Computed values

GGA-PBEsol predicts that Cu in Fm-3m (+2% biaxial strain in the (001) plane, other dimensions held) has a mean density of states in a window of roughly ±0.2 eV centred on EF of 0.305 states/eV per atom and an average band velocity magnitude at EF of 10.75 10⁵ m/s. GGA-PBEsol predicts that NbTi3Ge4 in Pmmm, No. 47 has a mean density of states in a window of roughly ±0.2 eV centred on EF of 0.585 states/eV per atom.